* 4-formula-unit SrTiO₃ perovskite supercell with 1 Ba substituted for Sr, (110) film clamped to the lattice of SrRuO3, space group Pm, pseudocubic axes a ≤ b: r²SCAN+rVV10 (remark: not checked against measurements; functionals give different space groups; for one orientation of the dopants; omits the quantum motion that keeps real SrTiO3 non-polar; includes local shifts around the defects) mean polar displacement of Ti along a 0.063 Å, mean polar displacement of Ti along b 0.063 Å, mean polar displacement of Ti along c 0.026 Å
* rutile TiO₂ codoped with 1 Al_Ti and 1 Ta_Ti per 8 f.u., lowest-energy configuration found, (110) film under +2% biaxial strain, space group P1, ideal rutile axes with a ≤ b: PBEsol (remark: not checked against measurements; for one orientation of the dopants; undoped rutile TiO2 comes out much too soft; includes local shifts around the defects) mean polar displacement of Ti along a 0.027 Å, mean polar displacement of Ti along b 0.067 Å, mean polar displacement of Ti along c 0.057 Å
* rutile (TiO₂)_16 cell with Ga occupying 3 of the Ti sites and 1 of the interstitial sites, space group P1, lowest-energy configuration sampled, fully relaxed at zero pressure, a ≤ b in the parent rutile frame: LDA (remark: not checked against measurements; the rutile cell can't hold a distortion that may lower it; undoped rutile TiO2 comes out much too soft; includes local shifts around the defects) mean polar displacement of Ti along a 0.012 Å, mean polar displacement of Ti along b 0.007 Å, mean polar displacement of Ti along c 0.014 Å, ionic polarization from formal charges 2.9 μC/cm²
* rutile-phase TiO₂ containing 2 Al in place of Ti and 1 vacant O site per 16 formula units, most stable configuration found, (110)-oriented film at 50% of the strain needed to lattice-match RuO₂, Cm symmetry, axes of the ideal rutile cell (a ≤ b): r²SCAN+rVV10 (remark: not checked against measurements; the rutile cell can't hold a distortion that may lower it; for one orientation of the dopants; undoped rutile TiO2 comes out much too soft; includes local shifts around the defects) mean polar displacement of Ti along a 0.036 Å, mean polar displacement of Ti along b 0.036 Å, mean polar displacement of Ti along c 0.060 Å
* Sc/Ta-substituted SrTiO₃ in the perovskite structure (1 Ti-site Sc and 1 Ti-site Ta per 8 f.u.), most favorable arrangement found, cell and ions relaxed, space group Cm (No. 8), referred to pseudo-cubic axes a ≤ b ≤ c: LDA (remark: not checked against measurements; functionals give different space groups; omits the quantum motion that keeps real SrTiO3 non-polar; includes local shifts around the defects) mean polar displacement of Ti along a 0.065 Å, mean polar displacement of Ti along b 0.004 Å, mean polar displacement of Ti along c 0.004 Å
* rutile TiO2 with 4 Al for Ti and 2 O vacancies in 8 formula units, lowest arrangement found, stress-free, space group P1, the ideal rutile cell's axes a ≤ b: PBEsol (remark: not checked against measurements; the rutile cell is probably only metastable; undoped rutile TiO2 comes out much too soft; includes local shifts around the defects) mean polar displacement of Ti along a 0.054 Å, mean polar displacement of Ti along b 0.077 Å, mean polar displacement of Ti along c 0.070 Å, ionic polarization from formal charges 10.6 μC/cm²
* Y/Al co-doped CaTiO₃ perovskite (1 Y replacing Ca and 1 Al replacing Ti per 8 f.u.), one SQS supercell relaxed to zero stress, P1 symmetry, pseudocubic a ≤ b ≤ c: r²SCAN+rVV10 (remark: not checked against measurements; includes local shifts around the defects) mean polar displacement of Ti along a 0.004 Å, mean polar displacement of Ti along b 0.016 Å, mean polar displacement of Ti along c 0.020 Å
* anatase TiO2 with 1 Sr for Ti and 1 O vacancy in 12 formula units, lowest arrangement found, stress-free, space group P1, the ideal anatase cell's axes a ≤ b: LDA (remark: not checked against measurements; the anatase cell is partly reconstructed; includes local shifts around the defects) mean polar displacement of Ti along a 0.051 Å, mean polar displacement of Ti along b 0.004 Å, mean polar displacement of Ti along c 0.039 Å, ionic polarization from formal charges 13.6 μC/cm²
* rutile cell of 8 TiO₂ formula units with 1 Ti replaced with Y and 1 H inserted interstitially, space group P1, lowest-energy configuration sampled, fully relaxed at zero pressure, a ≤ b in the parent rutile frame: PBEsol (remark: not checked against measurements; undoped rutile TiO2 comes out much too soft; includes local shifts around the defects) mean polar displacement of Ti along a 0.083 Å, mean polar displacement of Ti along b 0.053 Å, mean polar displacement of Ti along c 0.014 Å
* Zr-doped rutile TiO₂ (1 Zr replacing Ti in 8 formula units), C2 phase under (001) epitaxial strain of +2%, referred to ideal rutile axes a ≤ b: r²SCAN+rVV10 (remark: not checked against measurements; functionals disagree on how polar it is; undoped rutile TiO2 comes out much too soft; includes local shifts around the defects) mean polar displacement of Ti along a 0.024 Å, mean polar displacement of Ti along b 0.024 Å, mean polar displacement of Ti along c 0.000 Å
* anatase TiO2 with 1 Sc for Ti and 1 Sb for Ti in 8 formula units, lowest arrangement found, stress-free, space group Cm, the ideal anatase cell's axes a ≤ b: PBEsol (remark: not checked against measurements; includes local shifts around the defects) mean polar displacement of Ti along a 0.000 Å, mean polar displacement of Ti along b 0.001 Å, mean polar displacement of Ti along c 0.012 Å
* Y/Ta-substituted CaTiO₃ in the perovskite structure (1 Ti-site Y and 1 Ti-site Ta per 8 f.u.), most favorable arrangement found, cell and ions relaxed, space group P1, referred to pseudo-cubic axes a ≤ b ≤ c: r²SCAN+rVV10 (remark: not checked against measurements; includes local shifts around the defects) mean polar displacement of Ti along a 0.041 Å, mean polar displacement of Ti along b 0.004 Å, mean polar displacement of Ti along c 0.009 Å
* anatase TiO2 with 1 Sc for Ti and 1 interstitial H in 8 formula units, lowest arrangement found, stress-free, space group Cm, the ideal anatase cell's axes a ≤ b: LDA (remark: not checked against measurements; includes local shifts around the defects) mean polar displacement of Ti along a 0.022 Å, mean polar displacement of Ti along b 0.000 Å, mean polar displacement of Ti along c 0.008 Å, ionic polarization from formal charges 1.3 μC/cm²
* anatase TiO2 with 1 Ga for Ti and 1 interstitial H in 8 formula units, lowest arrangement found, stress-free, space group P1, the ideal anatase cell's axes a ≤ b: PBEsol (remark: not checked against measurements; includes local shifts around the defects) mean polar displacement of Ti along a 0.020 Å, mean polar displacement of Ti along b 0.011 Å, mean polar displacement of Ti along c 0.030 Å, ionic polarization from formal charges 4.5 μC/cm²
* Bi/Li-substituted SrTiO₃ in the perovskite structure (1 Sr-site Bi and 1 Sr-site Li per 8 f.u.), lowest arrangement found, stress-free, space group Pmm2, pseudocubic axes a ≤ b ≤ c: LDA (remark: not checked against measurements; its symmetry isn't settled; omits the quantum motion that keeps real SrTiO3 non-polar; includes local shifts around the defects) mean polar displacement of Ti along a 0.000 Å, mean polar displacement of Ti along b 0.000 Å, mean polar displacement of Ti along c 0.162 Å
* B/F co-substituted anatase TiO₂ with 1 B on the Ti sublattice and 1 F on the O sublattice per 8 f.u., most stable of the configurations tested, unstressed, P1 space group, axes in the ideal anatase setting with a ≤ b: LDA (remark: not checked against measurements; includes local shifts around the defects) mean polar displacement of Ti along a 0.006 Å, mean polar displacement of Ti along b 0.010 Å, mean polar displacement of Ti along c 0.038 Å
* rutile-phase TiO₂ containing 1 Ca in place of Ti and 1 vacant O site per 12 formula units, space group P1, lowest-energy configuration sampled, fully relaxed at zero pressure, a ≤ b in the parent rutile frame: PBEsol (remark: not checked against measurements; the rutile cell is partly reconstructed; the rutile cell can't hold a distortion that may lower it; functionals disagree on whether it's polar; undoped rutile TiO2 comes out much too soft; includes local shifts around the defects) mean polar displacement of Ti along a 0.008 Å, mean polar displacement of Ti along b 0.001 Å, mean polar displacement of Ti along c 0.087 Å
* Al/F co-substituted anatase TiO₂ with 1 Al on the Ti sublattice and 1 F on the O sublattice per 8 f.u., most stable configuration found, fully relaxed cell, Cm symmetry, parent anatase axes a ≤ b: r²SCAN+rVV10 (remark: not checked against measurements; includes local shifts around the defects) mean polar displacement of Ti along a 0.019 Å, mean polar displacement of Ti along b 0.000 Å, mean polar displacement of Ti along c 0.049 Å, ionic polarization from formal charges 7.6 μC/cm²
* perovskite SrTiO3, (001) film at -0.5% biaxial strain, space group I4cm, pseudocubic axes a ≤ b: r²SCAN+rVV10 (remark: not checked against measurements; functionals disagree on whether it's polar; omits the quantum motion that keeps real SrTiO3 non-polar) mean polar displacement of Ti along a 0.000 Å, mean polar displacement of Ti along b 0.000 Å, mean polar displacement of Ti along c 0.054 Å
* 8-formula-unit BaTiO₃ perovskite supercell with 1 Ge substituted for Ti, sp. gr. R3m, zero applied stress, pseudo-cubic basis with c ≥ b ≥ a: r²SCAN+rVV10 (remark: not checked against measurements; includes local shifts around the defects) mean polar displacement of Ti along a 0.085 Å, mean polar displacement of Ti along b 0.085 Å, mean polar displacement of Ti along c 0.085 Å
* rutile-phase TiO₂ containing 2 Al in place of Ti and 1 vacant O site per 8 formula units, lowest-energy configuration found, (100) film under -1% biaxial strain, space group P1, ideal rutile axes: r²SCAN+rVV10 (remark: not checked against measurements; undoped rutile TiO2 comes out much too soft; includes local shifts around the defects) mean polar displacement of Ti along a 0.037 Å, mean polar displacement of Ti along b 0.034 Å, mean polar displacement of Ti along c 0.038 Å, ionic polarization from formal charges 11.6 μC/cm²
* rutile TiO2 with 2 In for Ti and 2 interstitial Li in 8 formula units, lowest arrangement found, stress-free, space group C2, the ideal rutile cell's axes a ≤ b: r²SCAN+rVV10 (remark: not checked against measurements; undoped rutile TiO2 comes out much too soft; includes local shifts around the defects) mean polar displacement of Ti along a 0.000 Å, mean polar displacement of Ti along b 0.000 Å, mean polar displacement of Ti along c 0.028 Å
* Ruddlesden-Popper Sr2TiO4 with 1 La for Sr and 1 Sc for Ti in 4 formula units, lowest arrangement found, stress-free, space group P1, the ideal Ruddlesden-Popper cell's axes a ≤ b: LDA (remark: not checked against measurements; includes local shifts around the defects) mean polar displacement of Ti along a 0.003 Å, mean polar displacement of Ti along b 0.012 Å, mean polar displacement of Ti along c 0.027 Å
* 8-formula-unit SrTiO₃ perovskite supercell with 2 Sn substituted for Ti, one quasi-random cell, stress-free, space group Cmc21, pseudocubic axes a ≤ b ≤ c: r²SCAN+rVV10 (remark: not checked against measurements; its symmetry isn't settled; omits the quantum motion that keeps real SrTiO3 non-polar; includes local shifts around the defects) mean polar displacement of Ti along a 0.088 Å, mean polar displacement of Ti along b 0.000 Å, mean polar displacement of Ti along c 0.000 Å
* Na/F co-doped SrTiO₃ perovskite (1 Na replacing Sr and 1 F replacing O per 8 f.u.), most favorable arrangement found, cell and ions relaxed, space group Cm (No. 8), referred to pseudo-cubic axes a ≤ b ≤ c: r²SCAN+rVV10 (remark: not checked against measurements; omits the quantum motion that keeps real SrTiO3 non-polar; includes local shifts around the defects) mean polar displacement of Ti along a 0.064 Å, mean polar displacement of Ti along b 0.064 Å, mean polar displacement of Ti along c 0.034 Å
* TiO₂ (anatase, 16 f.u.) with Al on 1 of the Ti sites and 1 H in interstitial positions, most stable of the configurations tested, unstressed, P1 space group, axes in the ideal anatase setting with a ≤ b: r²SCAN+rVV10 (remark: not checked against measurements; includes local shifts around the defects) mean polar displacement of Ti along a 0.009 Å, mean polar displacement of Ti along b 0.009 Å, mean polar displacement of Ti along c 0.018 Å, ionic polarization from formal charges 2.7 μC/cm²
* La/Al co-doped SrTiO₃ perovskite (1 La replacing Sr and 1 Al replacing Ti per 4 f.u.), energetically most favorable arrangement found, (001) epilayer at -3% biaxial strain, P2 space group, pseudocubic frame with a ≤ b: r²SCAN+rVV10 (remark: not checked against measurements; for one orientation of the dopants; omits the quantum motion that keeps real SrTiO3 non-polar; includes local shifts around the defects) mean polar displacement of Ti along a 0.000 Å, mean polar displacement of Ti along b 0.000 Å, mean polar displacement of Ti along c 0.014 Å, ionic polarization from formal charges 0.5 μC/cm²
* rutile TiO2 with 2 Ga for Ti and 1 O vacancy in 24 formula units, lowest arrangement found, stress-free, space group Amm2, the ideal rutile cell's axes a ≤ b: PBEsol (remark: not checked against measurements; its symmetry isn't settled; undoped rutile TiO2 comes out much too soft; includes local shifts around the defects) mean polar displacement of Ti along a 0.014 Å, mean polar displacement of Ti along b 0.014 Å, mean polar displacement of Ti along c 0.000 Å, ionic polarization from formal charges 0.7 μC/cm²
* calcium- and tantalum-doped TiO₂ anatase (1 Ca and 2 Ta in place of titanium in 8 formula units), most stable of the configurations tested, unstressed, P1 space group, axes in the ideal anatase setting with a ≤ b: LDA (remark: not checked against measurements; includes local shifts around the defects) mean polar displacement of Ti along a 0.005 Å, mean polar displacement of Ti along b 0.020 Å, mean polar displacement of Ti along c 0.078 Å
* Sc/Ta-substituted CaTiO₃ in the perovskite structure (1 Ti-site Sc and 1 Ti-site Ta per 8 f.u.), most favorable arrangement found, cell and ions relaxed, space group P1, referred to pseudo-cubic axes a ≤ b ≤ c: PBEsol (remark: not checked against measurements; includes local shifts around the defects) mean polar displacement of Ti along a 0.019 Å, mean polar displacement of Ti along b 0.003 Å, mean polar displacement of Ti along c 0.064 Å
* rutile TiO₂ supercell (16 formula units) with 1 Al and 1 V substituting for Ti atoms, most stable ordering identified (Cm), optimized at zero stress, undistorted rutile axes labeled so that a ≤ b: LDA (remark: not checked against measurements; undoped rutile TiO2 comes out much too soft; includes local shifts around the defects) mean polar displacement of Ti along a 0.006 Å, mean polar displacement of Ti along b 0.006 Å, mean polar displacement of Ti along c 0.023 Å
* Hf-alloyed anatase TiO₂ with 1 Hf on the Ti sublattice per 8 formula units, (001) film at +2% biaxial strain, space group P2, the ideal anatase cell's axes a ≤ b: LDA (remark: not checked against measurements; includes local shifts around the defects) mean polar displacement of Ti along a 0.007 Å, mean polar displacement of Ti along b 0.007 Å, mean polar displacement of Ti along c 0.000 Å